DFT results

At the ωB97M-V//r²SCAN+rVV10 level, hexafluoroacetylacetone (enol) adsorbed on dried amorphous SiO2, with strained, exposed Si and 1.4 free OH per nm² (coverage 0.69 per nm², intact) (remark: the same calculation in r2SCAN+rVV10 missed its lab check; one small patch, and a learned potential made the glass; the surface is metastable, as it has a lower form; at best metastable, as a reacted form is lower in r2SCAN+rVV10) shows an E_slab+ads − E_slab − E_ads,free of -0.94 eV.